| compound | space group | system | method | remark | result |
|---|---|---|---|---|---|
| MoCrB2 | I41md | (110) surface, 4.3 Å film | PBE | doubtful | mean distance to the nearest neighbour 1.965 Å; distance between the film's outermost nuclei 2.693 Å; shortest distance between two atoms 1.730 Å |
| (010)-oriented TaTiSi2 surface | #65 | 11.4 Å film | PBE | - | mean distance to the nearest neighbour 2.588 Å; distance between the film's outermost nuclei 9.124 Å; shortest distance between two atoms 2.559 Å |
| BaSeS | Cc | (010) surface, 4.9 Å film | PBE | - | mean distance to the nearest neighbour 2.524 Å; distance between the film's outermost nuclei 3.714 Å; shortest distance between two atoms 2.263 Å |
| In | - | (001) thin film, about 7 Å thick, with Ni for the outermost In | PBE | - | mean distance to the nearest neighbour 2.440 Å; height between the outermost atoms 2.333 Å; distance from a replaced site to the nearest atom of the rest of the film 2.654 Å |
| (11-20)-oriented ZrWC2 surface | #187 | 6.1 Å film | PBEsol | - | mean distance to the nearest neighbour 2.079 Å; distance between the film's outermost nuclei 4.821 Å; shortest distance between two atoms 1.973 Å |
| 2H-ScCuO2 | P63/mmc | (11-20) surface, 4.8 Å film | PBEsol | - | mean distance to the nearest neighbour 1.865 Å; distance between the film's outermost nuclei 3.067 Å; shortest distance between two atoms 1.809 Å |
| (11-20)-oriented PdNiAgIn2 surface | #156 | 4.4 Å film | PBEsol | - | mean distance to the nearest neighbour 2.625 Å; distance between the film's outermost nuclei 2.740 Å; shortest distance between two atoms 2.586 Å |
| (100)-oriented LaCuSb2 surface | #129 | 6.6 Å film | PBE | - | mean distance to the nearest neighbour 2.852 Å; distance between the film's outermost nuclei 4.887 Å; shortest distance between two atoms 2.564 Å |
| (001)-oriented ordered CoGe0.5Si0.5 surface | #4 | 4.5 Å film | PBEsol | - | mean distance to the nearest neighbour 2.269 Å; distance between the film's outermost nuclei 3.688 Å; shortest distance between two atoms 2.203 Å |
| Si2CGe | P3m1 | (11-20) surface, 5.2 Å film | PBE | - | mean distance to the nearest neighbour 2.050 Å; distance between the film's outermost nuclei 4.702 Å; shortest distance between two atoms 1.690 Å |
| (11-20)-oriented RuIrSi4 surface | #166 | 8.0 Å film | PBE | - | mean distance to the nearest neighbour 2.419 Å; distance between the film's outermost nuclei 6.212 Å; shortest distance between two atoms 2.410 Å |
| (010)-oriented alpha-ZrSi surface | #62 | 3.8 Å film | PBE | - | mean distance to the nearest neighbour 2.569 Å; distance between the film's outermost nuclei 2.080 Å; shortest distance between two atoms 2.412 Å |
| (001)-oriented rock-salt ScN surface | #225 | 6.7 Å film | PBEsol | - | mean distance to the nearest neighbour 2.179 Å; distance between the film's outermost nuclei 4.373 Å; shortest distance between two atoms 2.172 Å |
| (110)-oriented NaCl surface | - | 5.9 Å film | PBEsol | - | mean distance to the nearest neighbour 2.752 Å; distance between the film's outermost nuclei 3.951 Å; shortest distance between two atoms 2.709 Å |
| (11-20)-oriented CoCu surface | #187 | 3.7 Å film | PBE | - | mean distance to the nearest neighbour 2.348 Å; distance between the film's outermost nuclei 2.473 Å; shortest distance between two atoms 2.153 Å |
| (001)-oriented Pt2Mo-type VNi2 surface | #71 | 11.3 Å film | PBEsol | - | mean distance to the nearest neighbour 2.472 Å; distance between the film's outermost nuclei 9.903 Å; shortest distance between two atoms 2.469 Å |
| L12 PdAu3 | Pm-3m | (111) surface, 4.7 Å film | PBE | - | mean distance to the nearest neighbour 2.843 Å; distance between the film's outermost nuclei 2.504 Å; shortest distance between two atoms 2.843 Å |
| Cd2AsBr | P3m1 | (11-20) surface, 6.7 Å film | PBE | - | mean distance to the nearest neighbour 2.628 Å; distance between the film's outermost nuclei 5.139 Å; shortest distance between two atoms 2.547 Å |
| (110)-oriented gamma-CuBr surface | #216 | 11.9 Å film | PBEsol | - | mean distance to the nearest neighbour 2.380 Å; distance between the film's outermost nuclei 10.31 Å; shortest distance between two atoms 2.355 Å |
| (110)-oriented ordered PbS0.2Se0.8 surface | #139 | 9.1 Å film | PBEsol | - | mean distance to the nearest neighbour 2.948 Å; distance between the film's outermost nuclei 6.017 Å; shortest distance between two atoms 2.821 Å |
| (101)-oriented defect stannite ZnIn2Se4 surface | #121 | 10.5 Å film | PBE | - | mean distance to the nearest neighbour 2.503 Å; distance between the film's outermost nuclei 9.387 Å; shortest distance between two atoms 2.415 Å |
| (001)-oriented Nb3CN2 surface | #71 | 18.8 Å film | PBEsol | - | mean distance to the nearest neighbour 2.149 Å; distance between the film's outermost nuclei 17.16 Å; shortest distance between two atoms 2.051 Å |
| (11-20)-oriented LaRu3SiSb surface | #187 | 5.7 Å film | PBEsol | - | mean distance to the nearest neighbour 2.553 Å; distance between the film's outermost nuclei 4.592 Å; shortest distance between two atoms 2.369 Å |
| PbO-type FeTe | - | nanosheet, 3 layers | rev-vdW-DF2 | - | mean distance to the nearest neighbour 2.560 Å; height between the outermost atoms 16.81 Å; mean spacing of the layers 6.565 Å |